Calculations on the (100) surface plane of orthorhombic Ag₃Sn (7.2 Å slab) with LDA yield an average DOS within approximately ±0.2 eV of the Fermi level of 0.281 states/eV per atom.

With PBEsol, we obtain for In3Ga3P3Sb2As (Cm) a crystallographic density D_x of 5.168 g/cm^3, a mean NN distance of 2.482 Å, an a-axis lattice constant of 21.64 Å, a b lattice parameter of 4.156 Å, a c-axis length of 6.895 Å and an angle between the a and c axes of the conventional cell of 90.00 deg.

Calculations on NbMoN₂ (P6̄m2, no. 187) with PET-MAD-S 1.6 (machine-learned potential) yield a C44 of 121.9 GPa, a ν (Hill average) of 0.263, an aggregate compressional wave velocity V_P of 7.222 km s⁻¹, an aggregate shear-wave velocity V_S of 4.095 km s⁻¹ and a Θ_D (elastic) of 619.1 K.

With HSE06@PBE, we obtain for the (010) surface plane of tantalum(V) oxide (Cmmm, no. 65) (19.7 Å slab) a valence band maximum below the vacuum level of 6.85 eV.

With PBEsol, we obtain for the (110) surface of CoPtAgAl (F-43m) (8.6 Å film) (remark: doubtful) an average DOS within approximately ±0.2 eV of the Fermi level of 0.946 states/eV per atom and a maximum site-projected spin moment of 1.537 μ_B.

With PBEsol, we obtain for the (112̄0) surface plane of CoCu (R3̄m, no. 166) (6.2 Å slab) a mean NN distance of 2.378 Å, a vertical distance between the film's topmost and bottommost nuclei of 4.924 Å and a shortest interatomic distance of 2.289 Å.

Calculations on a free-standing 2D crystal of tantalum(IV) sulfide with PBE yield an average DOS within approximately ±0.4 eV of the Fermi level of 0.426 states/eV per atom.

Calculations on an iron atom occupying a germanium lattice site in tetragonal germanium oxide (doped with 12.5% iron) with PBEsol yield an a-axis lattice constant of 4.406 Å, a c-axis length of 2.887 Å, a mean distance between the dopant and its 6 nearest neighbours of 1.870 Å and a volumetric strain based on volume per atom of -0.892 %.